DFT results

PET-OMAD-S (machine-learned potential) run on CaMg₅Y₄ (P4/mmm, tetragonal) finished: elastic tensor component C44 = 35.81 GPa, Poisson's ratio from the Hill-averaged bulk and shear moduli = 0.274, longitudinal wave speed cL in a polycrystal = 4.470 km/s, vt (polycrystal) = 2.495 km/s, Debye temperature from elastic wave velocities = 275.1 K
r2SCAN meta-GGA run on SrInSnH (P3m1) finished: elastic tensor component C44 = 25.89 GPa, Poisson's ratio from the Hill-averaged bulk and shear moduli = 0.217, longitudinal wave speed cL in a polycrystal = 3.750 km/s, vt (polycrystal) = 2.255 km/s, Debye temperature from elastic wave velocities = 254.5 K
SevenNet-0 (machine-learned potential) run on CoSc₃Zn₂ (P4/mmm, tetragonal) finished: elastic tensor component C44 = 23.39 GPa, Poisson's ratio from the Hill-averaged bulk and shear moduli = 0.379, longitudinal wave speed cL in a polycrystal = 4.679 km/s, vt (polycrystal) = 2.067 km/s, Debye temperature from elastic wave velocities = 267.4 K
SevenNet-0 (machine-learned potential) run on Mg₃Sr₄ (I4/mmm, tetragonal) finished: elastic tensor component C44 = 7.87 GPa, Poisson's ratio from the Hill-averaged bulk and shear moduli = 0.282, longitudinal wave speed cL in a polycrystal = 3.232 km/s, vt (polycrystal) = 1.780 km/s, Debye temperature from elastic wave velocities = 172.2 K
MACE-MPA-0 (machine-learned potential) run on V4Pt5Pd (P4/mmm) finished: elastic tensor component C44 = 105.4 GPa, Poisson's ratio from the Hill-averaged bulk and shear moduli = 0.308
MACE-MPA-0 (machine-learned potential) run on Ag₂Al₂La (I4/mmm, tetragonal) finished: elastic tensor component C44 = 30.11 GPa, Poisson's ratio from the Hill-averaged bulk and shear moduli = 0.335, longitudinal wave speed cL in a polycrystal = 4.103 km/s, vt (polycrystal) = 2.042 km/s, Debye temperature from elastic wave velocities = 243.9 K
EAM (force field) run on Co₃Pd₂ (P3m1, trigonal) finished: elastic tensor component C44 = 49.98 GPa, Poisson's ratio from the Hill-averaged bulk and shear moduli = 0.356
MACE-MPA-0 (machine-learned potential) run on Cu₂La₃ (I4/mmm, tetragonal) finished: elastic tensor component C44 = 19.43 GPa, Poisson's ratio from the Hill-averaged bulk and shear moduli = 0.306, longitudinal wave speed cL in a polycrystal = 3.067 km/s, vt (polycrystal) = 1.621 km/s, Debye temperature from elastic wave velocities = 180.2 K
MACE-MPA-0 (machine-learned potential) run on Ag₃O₃P (R3c, rhombohedral) finished: elastic tensor component C44 = 8.52 GPa, highest Γ-point phonon frequency of the simulation cell = 801.5 cm-1, Poisson's ratio from the Hill-averaged bulk and shear moduli = 0.404, longitudinal wave speed cL in a polycrystal = 3.680 km/s, vt (polycrystal) = 1.475 km/s, Debye temperature from elastic wave velocities = 206.2 K
PET-MAD-S 1.6 (machine-learned potential) run on CuYZn (P-62m, hexagonal) finished: elastic tensor component C44 = 51.51 GPa, Poisson's ratio from the Hill-averaged bulk and shear moduli = 0.301, longitudinal wave speed cL in a polycrystal = 4.316 km/s, vt (polycrystal) = 2.302 km/s, Debye temperature from elastic wave velocities = 289.0 K
PET-OMat-S (machine-learned potential) run on Cu₂HfPd₅ (I4/mmm, tetragonal) finished: elastic tensor component C44 = 99.51 GPa, Poisson's ratio from the Hill-averaged bulk and shear moduli = 0.329, longitudinal wave speed cL in a polycrystal = 4.583 km/s, vt (polycrystal) = 2.313 km/s, Debye temperature from elastic wave velocities = 313.9 K
DFT (PBEsol) run on Cd₂Hg₂MgSe₅ (I-4m2, tetragonal) finished: elastic tensor component C44 = 21.99 GPa, Poisson's ratio from the Hill-averaged bulk and shear moduli = 0.368, longitudinal wave speed cL in a polycrystal = 3.379 km/s, vt (polycrystal) = 1.545 km/s, Debye temperature from elastic wave velocities = 170.5 K
PET-OMat-S (machine-learned potential) run on BiSc₄SeTe₂ (I4/mmm, tetragonal) finished: elastic tensor component C44 = 14.73 GPa, highest Γ-point phonon frequency of the simulation cell = 218.1 cm-1, ΔH_mix relative to Sc₄BiTe₃ (I4/mmm) and Sc₄BiSe₃ (I4/mmm) = 12.09 meV per atom, Poisson's ratio from the Hill-averaged bulk and shear moduli = 0.304, longitudinal wave speed cL in a polycrystal = 4.048 km/s, vt (polycrystal) = 2.148 km/s
SevenNet-l3i5 (machine-learned potential) run on Co₄Ti₅W (P4/mmm, tetragonal) finished: elastic tensor component C44 = 15.13 GPa, Poisson's ratio from the Hill-averaged bulk and shear moduli = 0.435, longitudinal wave speed cL in a polycrystal = 4.962 km/s, vt (polycrystal) = 1.679 km/s, Debye temperature from elastic wave velocities = 237.3 K
PET-OMat-S (machine-learned potential) run on Sc3RhNi2 (P4/mmm) finished: elastic tensor component C44 = 48.68 GPa, Poisson's ratio from the Hill-averaged bulk and shear moduli = 0.318, longitudinal wave speed cL in a polycrystal = 5.390 km/s, vt (polycrystal) = 2.783 km/s, Debye temperature from elastic wave velocities = 366.4 K
SevenNet-l3i5 (machine-learned potential) run on NbRu₃Ti₂ (P4/mmm, tetragonal) finished: elastic tensor component C44 = 24.67 GPa, Poisson's ratio from the Hill-averaged bulk and shear moduli = 0.425, longitudinal wave speed cL in a polycrystal = 5.686 km/s, vt (polycrystal) = 2.049 km/s, Debye temperature from elastic wave velocities = 280.1 K
PET-OMAD-S (machine-learned potential) run on CHfW (P31m, trigonal) finished: elastic tensor component C44 = 140.7 GPa, Poisson's ratio from the Hill-averaged bulk and shear moduli = 0.271
MACE-MPA-0 (machine-learned potential) run on AlInTi₂ (P4/mmm, tetragonal) finished: elastic tensor component C44 = 98.76 GPa, Poisson's ratio from the Hill-averaged bulk and shear moduli = 0.252, longitudinal wave speed cL in a polycrystal = 5.926 km/s, vt (polycrystal) = 3.412 km/s, Debye temperature from elastic wave velocities = 434.2 K
DFT (PBEsol) run on CsRbTe (P4/nmm, tetragonal) finished: elastic tensor component C44 = 4.48 GPa, Poisson's ratio from the Hill-averaged bulk and shear moduli = 0.321, longitudinal wave speed cL in a polycrystal = 2.278 km/s, vt (polycrystal) = 1.169 km/s, Debye temperature from elastic wave velocities = 103.7 K
PET-OMAD-S (machine-learned potential) run on NSc₂ (I4₁/amd, tetragonal) finished: elastic tensor component C44 = 60.25 GPa, Poisson's ratio from the Hill-averaged bulk and shear moduli = 0.246, longitudinal wave speed cL in a polycrystal = 7.319 km/s, vt (polycrystal) = 4.246 km/s, Debye temperature from elastic wave velocities = 560.8 K
MACE-MPA-0 (machine-learned potential) run on IrNi₂ (I4/mmm, tetragonal) finished: elastic tensor component C44 = 148.4 GPa, Poisson's ratio from the Hill-averaged bulk and shear moduli = 0.316
MACE-MPA-0 (machine-learned potential) run on Cr2Co (I4/mmm) finished: elastic tensor component C44 = 75.97 GPa, Poisson's ratio from the Hill-averaged bulk and shear moduli = 0.372, longitudinal wave speed cL in a polycrystal = 5.544 km/s, vt (polycrystal) = 2.503 km/s, Debye temperature from elastic wave velocities = 377.4 K
MACE-MPA-0 (machine-learned potential) run on AgCa₂Cu₃P₄ (P-4m2, tetragonal) finished: elastic tensor component C44 = 27.41 GPa, Poisson's ratio from the Hill-averaged bulk and shear moduli = 0.345
PET-OMat-S (machine-learned potential) run on CrPt₅ (P4/mmm, tetragonal) finished: elastic tensor component C44 = 81.17 GPa, Poisson's ratio from the Hill-averaged bulk and shear moduli = 0.345, longitudinal wave speed cL in a polycrystal = 4.102 km/s, vt (polycrystal) = 1.995 km/s, Debye temperature from elastic wave velocities = 271.0 K